monoclinic hafnium oxide (P2_1/c), Si–Ta defect pair (Si_Hf–Ta_Hf), charge 0, C1 symmetry, local vibrational mode: the highest of 2, mainly a stretch of O-Si / DFT-r2SCAN / normalized kinetic energy distribution (KED) weight in the mode for a neighboring O atom 1.67 Å away from the defect's Si 0.68 / proportion of the vibrational mode's kinetic energy localised on the silicon of the defect 0.15 / normalized kinetic energy distribution (KED) weight in the mode for a neighboring O atom 1.70 Å away from the defect's Si 0.07
zinc-blende GaAs (F-43m), Be on Ga's site next to Se on As's site, charge 0, C3v symmetry, local vibrational mode: the 2nd highest of 2 / DFT-r2SCAN / proportion of the vibrational mode's kinetic energy localised on the beryllium of the defect 0.90 / fraction of the mode's kinetic energy on an As atom 2.28 Å from the defect's Be (largest fraction among 3 such atoms) 0.02 / KE(As)/KE(mode) for As at 2.28 Å from defect Be (2nd highest ratio of 3 such atoms) 0.02 / fraction of the mode's kinetic energy on an As atom 2.28 Å from the defect's Be (3rd largest fraction among 3 such atoms) 0.02 / tilt of the defect Be atom's oscillation direction away from ⟨111⟩ 0 degrees
gallium nitride (GaN), Ca–F defect pair (Ca_Ga–F_i), charge -1, C1 symmetry, local vibrational mode: the 8th highest of 9, in a phonon gap / DFT-r2SCAN / proportion of the vibrational mode's kinetic energy localised on the fluorine of the defect 0.46 / normalized kinetic energy distribution (KED) weight in the mode for a neighboring N atom 2.27 Å away from the defect's F 0.11 / fraction of the mode's kinetic energy on a Ca atom 2.18 Å from the defect's F atom 0.09 / fraction of the mode's kinetic energy on a Ga atom 2.01 Å from the defect's F atom 0.06 / fraction of the mode's kinetic energy on a Ga atom 2.11 Å from the defect's F atom 0.03 / normalized kinetic energy distribution (KED) weight in the mode for a neighboring N atom 2.42 Å away from the defect's F 0.03
monoclinic zirconia (P2_1/c), Hf–Si defect pair (Hf_Zr–Si_Zr), charge 0, C1 symmetry, local vibrational mode: the 2nd highest of 3 / DFT-r2SCAN (remark: the structure may be metastable in r2SCAN; may lie within the host's longitudinal optical band) / normalized kinetic energy distribution (KED) weight in the mode for a neighboring O atom 1.66 Å away from the defect's Si 0.42 / normalized kinetic energy distribution (KED) weight in the mode for a neighboring O atom 1.67 Å away from the defect's Si 0.29 / proportion of the vibrational mode's kinetic energy localised on the silicon of the defect 0.17 / normalized kinetic energy distribution (KED) weight in the mode for a neighboring O atom 1.64 Å away from the defect's Si 0.06